Calculated properties

Calculations on aqueous [VO(C6H7O7)(OH)(H2O)]⁺ (distorted octahedral, singlet, ligand bound by 1 alcohol O and 2 carboxyl O, protonated at carboxyl O ×3; ligand, in any protonation state: citrate) with ωB97M-V/SMD//B3LYP-D4 with no outer waters yield a q_IAO(V) of 1.47 e, an intrinsic atomic orbital charge on the citrate ligand of -0.03 e, a net charge of the coordinated OH group in the intrinsic atomic orbital basis of -0.28 e, an O(oxo) IAO charge of -0.38 e, an IAO fragment charge of coordinated H2O of 0.23 e and a highest IAO charge on any H atom of 0.455 e.